Calculated properties

compound; symmetry; case; functional; remark; result
InAl5N5P; P3m1; neutral P-on-Al antisite (site 5 of 5), 48-atom cell; r2SCAN+D3(BJ); -; density of states within about 0.4 eV of the Fermi energy 0.048 states/eV per atom
Ni2CuAl3; P4/mmm; (110) surface, 6.1 Å film; r2SCAN meta-GGA; -; "average nearest-neighbour interatomic distance 2.454 Å; extent of the slab's atomic coordinates along the surface normal 4.237 Å; min. internuclear distance 2.381 Å"
cubic intermetallic BaNiSn; P213; (001) slab, 10.3 Å thick film; r2SCAN meta-GGA; -; E_vac − EF 3.01 eV
cubic copper(I) nitride; -; tin dopant on a copper site (Sn_Cu), 1/24 substitution; HSE06 hybrid DFT; doubtful: it includes the strain energy of another functional's geometry; substitutional energy 2.20 eV
tetragonal SrCaSb (strontium calcium antimonide); I4/mmm; lead dopant on an antimony site (Pb_Sb), 1/10 substitution; B1WC; -; "total magnetic moment per cell 1 Bohr magnetons; maximum atom-resolved spin moment 0.027 Bohr magnetons"
orthorhombic intermetallic Ni5Al; Pmmn; (010) slab, 11.1 Å thick film; PBEsol+DMFT; -; "maximum PM-phase persistent d-shell moment 0.414 Bohr magnetons; largest equal-time local magnetic moment of any d shell 1.020 Bohr magnetons; quasiparticle mass renormalisation 2.089"
Ca2Ag5Zn5; Pmmm; -; MS1; -; density of states within about 0.4 eV of the Fermi energy 0.410 states/eV per atom
orthorhombic Zn2SiO5; Imm2; boron dopant on a silicon site (B_Si), 1/4 substitution; r2SCAN+D4; -; "total magnetic moment per cell 1 Bohr magnetons; maximum atom-resolved spin moment 0.172 Bohr magnetons"
monoclinic Rb2Te5 (rubidium telluride); C2/m; (001) slab, 5.1 Å thick film; HSE06 hybrid DFT; -; IP 3.81 eV
monoclinic SrTeF6; C2/m; (100) slab, 8.9 Å thick film; PBEsol+D3(BJ); -; IP 7.42 eV
rhombohedral ordered Hg0.2Zn0.8Se0.4Te0.6; R3m; -; HSE06 hybrid DFT; -; calculated bandgap 0.63 eV
tetragonal intermetallic MnNi2Al3; P4/mmm; -; MACE-MPA-0 (machine-learned potential); -; "elastic tensor component C44 116.6 GPa; Poisson's ratio (Hill) 0.300; longitudinal wave velocity of the polycrystalline aggregate 6.091 km/s; polycrystalline shear wave velocity 3.256 km/s; ΘD (elastic) 468.3 K"
SnGeTe3; P-31m; sheet, 1 layer; r2SCAN+rVV10; -; "average nearest-neighbour interatomic distance 2.645 Å; thickness d from the bottommost to the topmost atom 3.997 Å; lattice parameter a 7.120 Å"
rhombohedral intermetallic Sc4Pd2AgIn; R-3m; neutral scandium-on-indium antisite defect (Sc_In), 32 atoms per supercell; r2SCAN meta-GGA; -; largest displacement of a host atom 0.149 Å
HfTi2Sb; Cmcm; (010) surface, 10.0 Å film; r2SCAN+D3(BJ)-ATM; -; E_vac − EF 3.20 eV
trigonal ordered Ba0.5Sr0.5AgP; P-3m1; -; HSE06 hybrid DFT; -; "calculated max. energy gap near EF 0.756 eV; calculated energy gap between occupied and unoccupied states 0.756 eV"